| Compound | Symmetry | Case | Method | Remark | Result |
|---|---|---|---|---|---|
| cubic Li8S3O | Pm-3m, no. 221 | +2.25% biaxial strain in the (001) plane, other dimensions held | PET-OMAD-S (machine-learned potential) | - | E(ε) − E(0) 4.577 meV atom⁻¹; average in-plane stress (tensile positive) 2.380 GPa |
| tetragonal WMoSi4 | P4/mmm, no. 123 | -1% uniaxial strain along [110] | PET-OMat-S (machine-learned potential) | - | E(ε) − E(0) 1.832 meV atom⁻¹; uniaxial stress (+ tensile, − compressive) -4.304 GPa |
| tetragonal In2PAs | P-4m2, no. 115 | +1.6% biaxial strain in the (110) plane | PET-MAD-S 1.6+D3(BJ) (machine-learned potential) | - | E(ε) − E(0) 2.943 meV atom⁻¹; average in-plane stress (tensile positive) 1.113 GPa |
| HfTiS2Se2 | - | sheet, +0.5% uniaxial strain along a shortest lattice vector | r2SCAN meta-GGA | - | E(ε) − E(0) 0.182 meV atom⁻¹; 2D uniaxial stress σ (positive in tension) 0.381 N/m |
| BaSrTi2O6 | Fm-3m | -3% uniaxial strain along [111] | rigid-ion Morse (force field) | - | E(ε) − E(0) 11.09 meV atom⁻¹; uniaxial stress (+ tensile, − compressive) -9.550 GPa |
| distorted inverse spinel lithium copper vanadate | - | -1.5% biaxial strain in the (010) plane | MACE-MPA-0 (machine-learned potential) | - | E(ε) − E(0) 2.164 meV atom⁻¹; average in-plane stress (tensile positive) -2.174 GPa |
| TlAlSb2 | P-4m2 | +4.5% shear strain between [100] and [001] | PET-OMAD-S (machine-learned potential) | - | E(ε) − E(0) 5.112 meV atom⁻¹; shear stress 1.095 GPa |
| trigonal LiCaGaAs2 | P3m1, no. 156 | -2.4% biaxial strain in the (0001) plane | r2SCAN meta-GGA | - | E(ε) − E(0) 9.851 meV atom⁻¹; average in-plane stress (tensile positive) -3.173 GPa |
| VSi | Amm2 | +1% uniaxial strain along [001] | MACE-MPA-0 (machine-learned potential) | doubtful: it relaxed to a cell whose proportions differ from the given one's by over 8% | E(ε) − E(0) 0.287 meV atom⁻¹; uniaxial stress (+ tensile, − compressive) 0.699 GPa |
| trigonal TiMoN2 | P-3m1, no. 164 | +0.5% biaxial strain in the (0001) plane | PET-OMat-S (machine-learned potential) | - | E(ε) − E(0) 0.714 meV atom⁻¹; average in-plane stress (tensile positive) 2.321 GPa |
| hcp Ru | P63/mmc | -2.4% biaxial strain in the (10-10) plane, other dimensions held | PET-OMat-S (machine-learned potential) | - | E(ε) − E(0) 38.53 meV atom⁻¹; average in-plane stress (tensile positive) -20.24 GPa |
| MoS2 | - | sheet, -1.6% uniaxial strain in its plane, at right angles to a shortest lattice vector | DFT (PBEsol) | - | E(ε) − E(0) 3.243 meV atom⁻¹; 2D uniaxial stress σ (positive in tension) -2.248 N/m |
| monoclinic MgZnO2 | Cm, no. 8 | +1.5% shear strain between [100] and [010] | DFT (PBE) | - | E(ε) − E(0) 0.373 meV atom⁻¹; shear stress 0.648 GPa |
| tetragonal SrHfO3 | I4/mcm | +4.5% biaxial strain in the (001) plane | DFT (PBE) | doubtful | E(ε) − E(0) 47.18 meV atom⁻¹ |
| Sn3GeSi | R3m | -2% biaxial strain in the (0001) plane | GFN1-xTB (tight binding) | - | E(ε) − E(0) 6.300 meV atom⁻¹; average in-plane stress (tensile positive) -1.686 GPa |
| orthorhombic Ir2Se3 (iridium(III) selenide) | Pbcn, no. 60 | +3% biaxial strain in the (001) plane | SevenNet-0 (machine-learned potential) | - | E(ε) − E(0) 14.71 meV atom⁻¹; average in-plane stress (tensile positive) 4.276 GPa |
| trigonal Hf2ZrTiSe8 | P-3m1, no. 164 | +2.4% biaxial strain in the (0001) plane, other dimensions held | rev-vdW-DF2 | - | E(ε) − E(0) 10.59 meV atom⁻¹; average in-plane stress (tensile positive) 2.921 GPa |
| orthorhombic GeSi2O6 | C222, no. 21 | +0.5% biaxial strain in the (001) plane | DFT (PBE) | - | E(ε) − E(0) 0.246 meV atom⁻¹; average in-plane stress (tensile positive) 0.534 GPa |
| orthorhombic TaNb2N3 | Amm2, no. 38 | +4.5% uniaxial strain along [010] | MACE-MPA-0 (machine-learned potential) | - | E(ε) − E(0) 32.83 meV atom⁻¹; uniaxial stress (+ tensile, − compressive) 20.75 GPa |
| Hg4ZnSe5 | R3m | +0.5% biaxial strain in the (0001) plane | Stillinger-Weber (force field) | - | E(ε) − E(0) 0.394 meV atom⁻¹; average in-plane stress (tensile positive) 0.469 GPa |
| trigonal Ga7AlN8 | P3m1, no. 156 | +2% biaxial strain in the (0001) plane | MACE-MPA-0 (machine-learned potential) | - | E(ε) − E(0) 11.11 meV atom⁻¹; average in-plane stress (tensile positive) 7.480 GPa |
| α-sodium molybdate | - | -1.5% biaxial strain in the (111) plane | DFT (PBE) | - | E(ε) − E(0) 2.126 meV atom⁻¹; average in-plane stress (tensile positive) -1.468 GPa |
| GeSiO4 | Cc | +1.6% biaxial strain in the (001) plane, other dimensions held | MACE-MPA-0 (machine-learned potential) | - | E(ε) − E(0) 2.023 meV atom⁻¹; average in-plane stress (tensile positive) 1.210 GPa |
| CdMg3O4 | Cm | +1.8% shear strain between [010] and [001] | DFT (PBE) | - | E(ε) − E(0) 0.492 meV atom⁻¹; shear stress 0.657 GPa |
| monoclinic In4S5Se | C2, no. 5 | +0.5% uniaxial strain along [100] | PET-OMAD-S (machine-learned potential) | - | E(ε) − E(0) 0.126 meV atom⁻¹; uniaxial stress (+ tensile, − compressive) 0.353 GPa |
| MnO | R-3m | -3% biaxial strain in the (0001) plane | DFT (PBE) | - | E(ε) − E(0) 16.65 meV atom⁻¹; average in-plane stress (tensile positive) -8.128 GPa |
| tetragonal MnFePtNi5 | P4/mmm, no. 123 | -3% biaxial strain in the (100) plane | PET-OMat-S (machine-learned potential) | - | E(ε) − E(0) 15.29 meV atom⁻¹; average in-plane stress (tensile positive) -8.320 GPa |
| tetragonal SnSi2Ge3 | I-4m2, no. 119 | +2.4% shear strain between [100] and [001] | HSE06 hybrid DFT | doubtful: it includes the strain energy of another functional's geometry | E(ε) − E(0) 2.573 meV atom⁻¹ |
| TiAl3-type VPt3 | - | -2% uniaxial strain along [110] | MEAM (force field) | - | E(ε) − E(0) 4.999 meV atom⁻¹; uniaxial stress (+ tensile, − compressive) -5.601 GPa |
| monoclinic ZrTiO4 (zirconium titanate) | P2/c, no. 13 | -1.2% biaxial strain in the (001) plane | PET-OMat-S (machine-learned potential) | - | E(ε) − E(0) 2.869 meV atom⁻¹; average in-plane stress (tensile positive) -2.904 GPa |
| orthorhombic ZrTaNb2N4 | Pmm2, no. 25 | -1% biaxial strain in the (001) plane | PET-MAD-S 1.6 (machine-learned potential) | - | E(ε) − E(0) 3.771 meV atom⁻¹; average in-plane stress (tensile positive) -5.600 GPa |
| trigonal MgZn2O3 | P3m1, no. 156 | +1.5% biaxial strain in the (0001) plane | PET-MAD-S 1.6 (machine-learned potential) | - | E(ε) − E(0) 4.303 meV atom⁻¹; average in-plane stress (tensile positive) 3.838 GPa |